Calculated properties

| compound | system | functional | remark | result |
|---|---|---|---|---|
| bare molybdenum(110) | reaction Ta(NtBu)(NMe2)3 → C10H26N4Ta* + H* (by C-H scission; Ta(NtBu)(NMe2)3 = (tert-butylimido)tris(dimethylamido)tantalum) at a full inhibitor layer of (dimethylamino)trimethylsilane (bound by SiMe3(NMe2) → SiC5H14N* + ½ H2; 2.0 per nm²), 1.54 nm² supercell, gas pressure 10 Pa | transition-state theory on r²SCAN+rVV10 | not checked against measurements; a product has no bond to the surface, and might desorb; with estimated vibrations | log10 k$_{r}$ (reverse reaction, k$_{r}$ in s⁻¹) at 250 °C 7.5 |
| bare TiN(100) slab | reaction Mn(EtCp)2 → Mn(EtCp)* + EtCp* (Mn(EtCp)2 = bis(ethylcyclopentadienyl)manganese), 1.16 nm² supercell, gas pressure 10 Pa | transition-state theory on optB88-vdW//r²SCAN+rVV10 | r2SCAN+rVV10 missed its lab check on sticking probabilities; a higher saddle may lie on the way; a lower path may exist; a structure isn't fully relaxed; crowded by its periodic images | log10 k$_{r}$ (reverse reaction, k$_{r}$ in s⁻¹) at 250 °C 0.8 |
| bare tungsten(110) | reaction SiH3(NSi2H6) → SiH2(NSi2H6)* + H* at a full inhibitor layer of butanethiol (bound by BuSH → C4H9S* + ½ H2; 6.1 per nm²), less one molecule per cell,, 1.48 nm² supercell, gas pressure 10 Pa | transition-state theory on rev-vdW-DF2//r²SCAN+rVV10 | not checked against measurements; from a constrained structure, not a true saddle; other bonds change too; the reference layer relaxed to a lower form; the top may be a constrained point on the way into the layer; with estimated vibrations | log10 k$_{r}$ (reverse reaction, k$_{r}$ in s⁻¹) at 250 °C -1.9; log10 of the reactive sticking probability at 250 °C -5.9 |
| a-HfO$_{2}$ (6.7 OH/nm²) | reaction SiH3Cl → SiH3* + Cl*, 1.19 nm² supercell, gas pressure 10 Pa | transition-state theory on ωB97M-V//r²SCAN+rVV10 | r2SCAN+rVV10 missed its lab check on sticking probabilities; a lower path may exist; an adduct forms first, over the path's highest saddle; one patch of a glass that a learned potential made; other bonds change too | log10 k$_{r}$ (reverse reaction, k$_{r}$ in s⁻¹) at 250 °C 3.1 |